Computed values

At the DFT (LDA) level, C1 N3 Nb4 in No. 65 shows a density of states within about 0.2 eV of the Fermi level of 0.408 states/eV per atom.

According to PBE+D3(BJ), WMoSe2Te2 in P-6m2 has a volume of 21.9 Å³/atom.

At the DFT (PBEsol) level, Ca1 Ni2 P2 in No. 139 ([001] axis strained by +3.6%, remaining dimensions unchanged) shows a computed band gap of 0.00 eV.

According to DFT (PBE), Cr1 N2 Nb1 in No. 123 (+0.8% uniaxial deformation along [001]) has a net magnetic moment of 0.56 μB/atom.